Calculated properties

According to r2SCAN, HfZr14Ta (Amm2) has a mean Bader basin volume (Hf) of 24.1 Å³, a mean Bader basin volume (Zr) of 22.3 Å³ and a mean Bader basin volume (Ta) of 31.6 Å³.
At the HSE06 level, K3Y2RhO6 (C2/m) shows a calculated least direct gap of 3.81 eV and a calculated band gap with spin-orbit coupling of 3.72 eV.
At the r2SCAN+rVV10 level, BaOsO4I (C2/m) shows an electron density of states mass of 10 m_e, an effective density of conduction states at 300 K of 8.4e+20 per cm³, a distance to the next conduction band of its spin of 0.25 eV, a hole mass of 5.1 m_e, a hole density of states mass of 7.0 m_e and an effective density of valence states at 300 K of 4.7e+20 per cm³.
According to r2SCAN, HfCo5 (P6/mmm) has a plasma frequency of 4.15 eV, a rms Fermi velocity of 2.80 ×10⁵ m/s, a resistivity times mean free path of 10.6 ×10⁻¹⁶ Ω m², a lowest plasma frequency of 3.88 eV, a highest plasma frequency of 4.63 eV and a resistivity times mean free path along best axis of 10.5 ×10⁻¹⁶ Ω m².
At the r2SCAN level, In4Sn2Bi (R-3m) shows a formation energy of 0.11 eV per atom.
At the r2SCAN level, Ag6SbO6 (P-31c) shows a mean Bader charge (Ag) of 0.62 e, a mean Bader charge (Sb) of 3.00 e and a mean Bader charge (O) of -1.12 e.
At the r2SCAN level, CoPSe (P21/c) shows a formation energy of -0.47 eV per atom.
At the r2SCAN level, CrTa6C3S6 (C2/m) shows a sizes of spin moments (with spin-orbit coupling, Cr) of 3.07 μB.
According to r2SCAN, LiTaO3 (Pnma) has a bulk over shear modulus of 1.14, a longitudinal sound speed of 4.97 km/s, a transverse sound speed of 3.16 km/s, a mean sound speed of 3.47 km/s, a Debye temperature of 478 K and a minimum lattice thermal conductivity of 1.3 W/(m K). As measured, LiTaO3 (R3c) has a longitudinal speed of sound of 6.16 km/s and a Debye temperature of 504 K (from elastic constants, tantalum-rich crystal). As measured, LiTaO3 (trigonal, R3c) has a transverse speed of sound of 3.514 km/s (298 K, Hill average of measured adiabatic single-crystal elastic constants).
At the r2SCAN level, V2Fe3Co4 (C2/m) shows a plasma frequency of 3.66 eV, a rms Fermi velocity of 2.79 ×10⁵ m/s, a resistivity times mean free path of 11.3 ×10⁻¹⁶ Ω m², a lowest plasma frequency of 3.12 eV, a highest plasma frequency of 4.01 eV and a resistivity times mean free path along best axis of 9.63 ×10⁻¹⁶ Ω m².
At the r2SCAN level, Ca2Ir3PtGa4 (P-4m2) shows a formation energy of -0.74 eV per atom.
According to r2SCAN+rVV10, C12H12N4 (P21/c) has a gap slope with pressure of -26.1 meV/GPa, a calculated gap slope with log volume of 0.35 eV, a calculated least direct gap slope with log volume of 0.26 eV and a hydrostatic bulk modulus of 13.5 GPa.